Q: What does r²SCAN give for SrInSn (space group P-6m2)?
A: The atomic volume is 32 Å3/atom.

Task: estimate the r²SCAN result for NiCu5 (space group Cmmm).
Answer: atomic volume 11 Å3/atom

Task: estimate the r²SCAN result for Bi1 N2 S1 Sc4 (space group P-6m2).
Answer: atomic volume 16 Å3/atom

Q: What does r²SCAN+U give for Mg2CoO4 (space group Fd-3m)?
A: The atomic volume is 10 Å3/atom.

Task: estimate the r²SCAN result for Ba3RhN3 (space group P63/m).
Answer: atomic volume 23 Å3/atom

Q: What does r²SCAN+rVV10 give for Pu2 Rb2 S6 Zr1 (space group C2/m)?
A: The atomic volume is 29 Å3/atom.

Q: What does r²SCAN+rVV10 give for Ba2 Bi1 Ca2 N1 Sb1 (space group I4mm)?
A: The atomic volume is 31 Å3/atom.

Task: estimate the r²SCAN result for Ag1 As1 O6 Se1 (space group P312).
Answer: atomic volume 12 Å3/atom